Computed values

r2SCAN+rVV10 predicts that a loss peak (mostly the O-H stretch of weakly hydrogen-bonded OH bonded to Si) in the infrared difference spectrum (after less before, reacting groups only, field normal to the surface, 20 cm-1 line width) of the step O-H* + MoOCl4 → O-MoOCl3* + HCl on Q³ α-cristobalite SiO2(101) surface (4.9 SiOH nm⁻²) (1.6 nm² cell) (remark: not checked against measurements; the product may have lower forms) has an infrared intensity lost (per cell, as that of one line of the same height) of 68 km/mol.